First-principles data

At the r²SCAN level, a Zn atom (bonded to 4 O; to 5 O without the defect; 3.87 Å from the defect) at interstitial H (charge -1; as a hydroxyl; nearest metals Zn at 2.7 Å, Ga at 2.7 Å, Zn at 2.7 Å, In at 2.8 Å and In at 3.0 Å) in amorphous In-Ga-Zn oxide (In:Ga:Zn = 4:2:3) (remark: not checked against measurements; a learned potential made the glass; metals trap two of the electrons, and in HSE06 such forms are almost never as stable as charge +1; includes a lasting rearrangement of the glass; without the cell's charged background, about 0.2 eV higher per unit of positive charge; with the core hole its sign may differ) shows an initial-state Zn 1s core-level binding energy shift relative to the Zn average in the defect-free film of -0.36 eV and an initial-state chemical shift of the Zn 1s XPS binding energy from the same atom's defect-free value of 0.37 eV.